r2SCAN run on MgCaSr2 in P4mm, (100) surface, terminated by a half layer of SrCa, with SrMg beneath finished: outward displacement of the outermost Sr atoms relative to the slab centre = -0.10 Å, outward displacement of the outermost Ca atoms relative to the slab centre = -0.20 Å
r²SCAN+rVV10 run on WRb2S4 in Pnma, (100) surface, S-terminated, with Rb beneath finished: outward displacement of the outermost S atoms relative to the slab centre = -0.09 Å
r²SCAN+U run on V3UO10 in P-1, (001) surface, O-terminated, with O beneath finished: outward displacement of the outermost O atoms relative to the slab centre = 0.06 Å
r2SCAN run on TaHfN in P4/nmm, (101) surface, Hf-terminated, with Ta beneath finished: outward displacement of the outermost Hf atoms relative to the slab centre = -0.26 Å
r2SCAN run on Pt2CuAl in P4/mmm, (001) surface, ending in half a plane of CuAl over 2 Pt finished: outward displacement of the outermost Cu atoms relative to the slab centre = -0.24 Å, outward displacement of the outermost Al atoms relative to the slab centre = -0.31 Å
r2SCAN run on NbTi2Si6 in C222, (110) surface, terminated by a half layer of Ti, with 2 Si beneath finished: outward displacement of the outermost Ti atoms relative to the slab centre = -0.14 Å
r2SCAN run on MgZnZrO4 in Imma, (110) surface, ending in half a plane of Zn over MgZrO4 finished: outward displacement of the outermost Zn atoms relative to the slab centre = -0.83 Å
r2SCAN run on Tl3PO4 in P63, (10-10) surface, Tl-terminated, with O beneath finished: outward displacement of the outermost Tl atoms relative to the slab centre = -0.09 Å
r²SCAN+rVV10 run on trigonal Ge2Sb2Te5, (0001) surface, Te-terminated, with Sb beneath finished: outward displacement of the outermost Te atoms relative to the slab centre = 0.00 Å
r²SCAN+rVV10 run on Cd2HgMgS4 in I-42m, (101) surface, terminated by a half layer of Hg, with S beneath finished: outward displacement of the outermost Hg atoms relative to the slab centre = -1.11 Å
r²SCAN+rVV10 run on Ba2MgBiSb in Cmc21, (100) surface, ending in Ba2MgBiSb over Ba2MgBiSb finished: outward displacement of the outermost Mg atoms relative to the slab centre = -0.06 Å, outward displacement of the outermost Sb atoms relative to the slab centre = -0.10 Å, outward displacement of the outermost Bi atoms relative to the slab centre = 0.15 Å
r²SCAN+rVV10 run on CuPt-ordered In2SbAs in R3m, (11-20) surface, ending in In2SbAs over In2SbAs finished: outward displacement of the outermost Sb atoms relative to the slab centre = 0.48 Å, outward displacement of the outermost As atoms relative to the slab centre = 0.06 Å
r2SCAN run on SnCaTeO6 in P-31c, (10-10) surface, terminated by Sn (out of SnTe), with 2 O, 2 O, Te (out of SnTe) and 2 O beneath finished: outward displacement of the outermost Sn atoms relative to the slab centre = -0.31 Å
r2SCAN run on GaHf2 in I4/mcm, (101) surface, Hf-terminated, with Ga beneath finished: outward displacement of the outermost Hf atoms relative to the slab centre = -0.20 Å
r2SCAN run on TiZr3Pb4O12 in Cm, (010) surface, terminated by a half layer of Pb2Zr2O2, with O beneath finished: outward displacement of the outermost Pb atoms relative to the slab centre = -0.50 Å, outward displacement of the outermost Zr atoms relative to the slab centre = -0.11 Å, outward displacement of the outermost O atoms relative to the slab centre = 0.32 Å
r2SCAN run on Mg13Al14 in Im-3m, (310) surface, ending in Mg over Mg2Al2 finished: outward displacement of the outermost Mg atoms relative to the slab centre = -0.08 Å